ωB97M-V//ωB97X-D3(BJ) gives the gas-phase dissociative ionization e⁻ + Nb(O)H(OiPr)2 → Nb(O)H(OiPr)⁺ (rearranged) + OiPr + 2 e⁻ (remark: not checked against measurements; a ground state's spin is unsure) a thermochemical threshold energy at 0 K of 12.19 eV.
PBE0-D3(BJ)//ωB97X-D3(BJ) predicts that the gas-phase dissociative ionization e⁻ + Te(NHMe)(NEtMe) → Te(NHMe)⁺ + NEtMe + 2 e⁻ (remark: not checked against measurements; a ground state's spin is unsure) has a thermochemical threshold energy at 0 K of 9.44 eV.
r2SCAN-D4//ωB97X-D3(BJ) gives the gas-phase dissociative ionization e⁻ + Zr(SiH3)(NMe2)3 → Zr(NMe2)3⁺ + SiH3 + 2 e⁻ (remark: not checked against measurements) a thermochemical threshold energy at 0 K of 7.84 eV.
PBE0-D3(BJ)//ωB97X-D3(BJ) predicts that the gas-phase dissociative electron attachment e⁻ + Te(NEt2)(OH) → Te(NEt2)⁻ + OH (remark: not checked against measurements) has a thermochemical threshold energy at 0 K of 1.03 eV.